DFT results

TiPt$_{3}$ (#221), 1/2[110](001) slip, glide plane in the 1.96 Å interlayer gap / PBEsol on r2SCAN geometries (remark: not checked against measurements) / γ$_{us}$ (normal relaxation only): 1015 mJ/m² / generalised stacking fault energy at complete slip, with relaxation restricted to the normal direction: -12.2 mJ/m²
amorphous oxide with a metal composition of In:Ga:Zn = 3:1:2, Ga atom (bonded to 5 O; 2.38 Å from the defect) at an O vacancy (charge 0; the missing O was bonded to 2 In and 1 Ga; nearest metals In at 1.7 Å, In at 2.3 Å, Ga at 2.4 Å, Ga at 3.1 Å and Zn at 3.5 Å) / LAK on r2SCAN geometries (remark: such values missed their lab check; a learned potential made the glass; it may ionize in a larger cell) / nuclear quadrupole coupling constant C_Q of ⁷¹Ga: 20.5 MHz
gaseous SnCl2(AsH3), name: (arsine)dichlorotin / binary-encounter-Bethe (BEB) theory on Hartree-Fock orbitals with an ωB97M-V threshold (remark: not checked against measurements) / rate coefficient for ionization by electron impact (Maxwell–Boltzmann distribution, k_BT_e = 2 eV): 5.2e-16 m³/s / rate coefficient for ionization by electron impact (Maxwell–Boltzmann distribution, k_BT_e = 3 eV): 4.1e-15 m³/s / rate coefficient for ionization by electron impact (Maxwell–Boltzmann distribution, k_BT_e = 5 eV): 2.5e-14 m³/s / rate coefficient for ionization by electron impact (Maxwell–Boltzmann distribution, k_BT_e = 10 eV): 1.2e-13 m³/s
an isolated pair of neutral S and Cu atoms, lowest electronic state found, head-on collision, by centre-of-mass energy / scalar-relativistic CCSD(T) (remark: not checked against measurements) / r$_{min}$ at 1 eV: 1.566 Å / r$_{min}$ at 3 eV: 1.493 Å / r$_{min}$ at 10 eV: 1.340 Å / r$_{min}$ at 30 eV: 1.136 Å / r$_{min}$ at 100 eV: 0.885 Å / r$_{min}$ at 300 eV: 0.687 Å
dried amorphous SiO2, with strained, exposed Si and 1.4 free OH per nm², surface Si atom (bonded to 4 O, and to C of the adsorbate; 1.5 Å below the adsorbate-free surface's top heavy atom) beside intact adsorbed 1,3-dimethylimidazol-2-ylidene, coverage 0.69 per nm² / r2SCAN ΔSCF on r2SCAN+rVV10 geometries (remark: its lab check passed, but had no case like this; one small patch, and a learned potential made the glass; the surface is metastable, as it has a lower form) / Si 2p3/2 XPS peak position on a binding-energy scale zeroed at the adsorbate-free surface's vacuum level and calibrated with one measured line: 108.68 eV / Si 2p3/2 relative binding energy (substrate line set to zero): -0.13 eV / Si 2p3/2 CLS in the initial-state approximation, relative to the substrate peak: 0.26 eV / final-state contribution to the Si 2p3/2 core-level shift relative to the substrate peak: -0.39 eV
a-TiO$_{2}$ with a surface OH coverage of 4.1 per nm², H2 adsorbed on a full inhibitor layer of (dimethylamino)trimethylsilane (bound by SiMe3(NMe2) + H* → SiC3H9* + C2H7N; 3.4 per nm²), in-plane cell area 1.46 nm², pressure of the gas 10 Pa / transition-state theory on r2SCAN+rVV10 (remark: this method missed its lab check on layers' densities and losses; one patch of a glass that a learned potential made) / log10 of the equilibrium fractional coverage by the intact molecule at 250 °C, ignoring reactions: -8.2
low-density amorphous structure of InGaZnO$_{4}$ at 4.75 grams per cubic centimetre, O atom (neighbours Zn at 1.87 Å (which has 4 O), In at 2.03 Å (4 O), In at 2.05 Å (5 O); 2.51 Å from the defect) at an O vacancy holding one H (charge +1; as H on metal; the missing O was bonded to 3 In; nearest metals In at 2.2 Å, In at 2.2 Å, In at 3.0 Å, Zn at 3.2 Å and In at 3.7 Å) / r2SCAN ΔSCF (remark: not checked against measurements; a learned potential made the glass; without the cell's charged background, about 0.2 eV higher per unit of positive charge) / oxygen 1s core-level binding energy minus its mean value in the film without defects: -0.07 eV
reaction [In(H$_{2}$O)$_{6}$]³⁺ + H$_{3}$SiO$_{4}$⁻ ⇌ [In(H$_{3}$SiO$_{4}$)(H$_{2}$O)$_{5}$]²⁺ + H$_{2}$O in aqueous solution, ligand, in any protonation state: silicate / ωB97M-V/C-PCM//B3LYP-D4 with no outer waters (remark: the same calculation in ωB97M-V/SMD missed its lab check) / binding constant expressed as log10 K at 25 °C: 28.5
gas-phase protolysis IrCp(CO)2 + HCl → IrCl(CO)2 + CpH / CCSD(T)//ωB97X-D3(BJ) (remark: the same calculation in ωB97M-V missed its lab check on transition metals' reaction enthalpies) / enthalpy of reaction at 298 K: 107.2 kJ/mol
beta-Si3N4 (P63/m), P on N's site, charge -1, spin 1/2, on the N site with 3 Si at a mean 1.74 Å, about C1 symmetry, nucleus: Si with 3 N at 1.75 to 1.76 Å, 1 P at 2.18 Å and 1 Si at 2.45 Å, with the most spin / HSE06 (remark: this charge is never the stable one) / local spin population from Voronoi analysis: 0.326 electrons / s contribution to the site's PAW-sphere spin magnetisation: 0.030 electrons / integrated p spin density inside the atomic PAW sphere: 0.088 electrons / atomic d spin population ρ$_{d}$ (PAW sphere): 0.044 electrons
periclase (MgO), vacancy on the Mg sublattice next to H at an interstitial site, charge 0, spin 1/2, about C4v symmetry, nucleus: Mg with 6 O at 2.01 to 2.23 Å, 2.23 Å from the atom with the most spin / HSE06 (remark: HSE06, which gave the structure, may spread the hole too far) / magnesium-25 quadrupole coupling constant eQV_zz/h: 6.35 MHz / asymmetry parameter η: 0.00 / local spin population from Voronoi analysis: 0.008 electrons / s contribution to the site's PAW-sphere spin magnetisation: -0.002 electrons / integrated p spin density inside the atomic PAW sphere: 0.001 electrons / atomic d spin population ρ$_{d}$ (PAW sphere): 0.003 electrons
CuAu-I ordered In$_{0.5}$Ga$_{0.5}$As, Ir-for-Ga substitution, N↑ − N↓ equivalent to 0 μB at q = +2 and 1 μB at q = +1 / HSE06 (remark: such values missed their lab check) / reorganisation energy λ for q = +2, starting at the q = +1 equilibrium geometry: 0.15 eV / mean number of phonons emitted (Huang–Rhys factor) on relaxing in charge state +2 from the charge +1 geometry: 13 / effective vibrational quantum ħΩ at charge +2 along the generalized coordinate Q between charge states +2 and +1: 11 meV / reorganisation energy λ for q = +1, starting at the q = +2 equilibrium geometry: 0.16 eV / mean number of phonons emitted (Huang–Rhys factor) on relaxing in charge state +1 from the charge +2 geometry: 13 / effective vibrational quantum ħΩ at charge +1 along the generalized coordinate Q between charge states +2 and +1: 12 meV